Compound & Space group & Functional & Result \\
\hline
MgNiF5 & P21/c & r2SCAN+U & net spin moment 0.00 Bohr magnetons per atom \\
C19H15ClN2O & P-1 & r2SCAN+rVV10 & V$_{zz}$(O) 13.0 ×10²¹ V/m²; EFG asymmetry parameter η at the O site 0.38; unsigned quadrupole coupling constant (QCC) of O 8.02 MHz; position of the highest-frequency peak in the oxygen NQR spectrum 2.34 MHz; V$_{zz}$(Cl) 35.0 ×10²¹ V/m²; EFG asymmetry parameter η at the Cl site 0.07 \\
NHS$_{7}$ & Pnma, no. 62 & r2SCAN+rVV10 & unsigned quadrupole coupling constant (QCC) of H 0.233 MHz; position of the highest-frequency peak in the hydrogen NQR spectrum 0.184 MHz \\
NaCm(CO$_{3}$)$_{2}$ & Pmc2$_{1}$, no. 26 & r2SCAN & V$_{zz}$(Na) 1.30 ×10²¹ V/m²; EFG asymmetry parameter η at the Na site 0.81; unsigned quadrupole coupling constant (QCC) of Na 3.26 MHz; position of the highest-frequency peak in the sodium NQR spectrum 1.80 MHz \\
Ta$_{4}$GeC$_{2}$As & P$\bar{6}$m2, no. 187 & r2SCAN & DOS at E$_{F}$ with SOC 0.23 per eV per atom \\
SrMg2Cu2Sn2 & R-3m & r2SCAN & NN Cu–Sn separation 2.65 Å; NN Mg–Cu separation 2.78 Å; NN Sr–Sn separation 3.43 Å \\
ordered Mg$_{0.5}$Zn$_{0.5}$Se & I$\bar{4}$2d, no. 122 & r2SCAN+rVV10 & valence-band hole effective mass within the ab plane 0.95 mₑ; m*$_{h}$,∥c 0.91 mₑ \\
Mn$_{2}$AsPO$_{7}$ & Cm, no. 8 & r2SCAN+U & P 3p orbital occupancy per atom 1.1; VBM-referenced center of mass of the occupied P 3p partial DOS -6.31 eV; O 2p orbital occupancy per atom 5.1; VBM-referenced center of mass of the occupied O 2p partial DOS -4.00 eV \\
Cu8GaAl2 & C2/m & r2SCAN & single-crystal elastic constant C46 8.2 GPa \\
Hf-Zr-Pd-Au compound HfZrPdAu & P4mm, no. 99 & r2SCAN & average Bader charge of Hf 1.08 e; average Bader charge of Zr 1.07 e; average Bader charge of Pd -0.96 e; average Bader charge of Au -1.06 e \\
tantalum nickel phosphide (Ta$_{2}$NiP) & Amm2, no. 38 & r2SCAN & Ta 5d orbital occupancy per atom 4.1; tantalum 5d band centre (filled states only, Fermi level at zero) -2.87 eV; Ni 3d orbital occupancy per atom 8.7; nickel 3d band centre (filled states only, Fermi level at zero) -2.75 eV; P 3p orbital occupancy per atom 3.7; phosphorus 3p band centre (filled states only, Fermi level at zero) -5.60 eV \\
Ca-Ni-Zn compound Ca$_{4}$Ni$_{3}$Zn & Pmm2, no. 25 & r2SCAN & optical dielectric constant (real part, 633 nm) -3.2; absorptive part ε$_{2}$ of the complex permittivity for 633 nm light 14 \\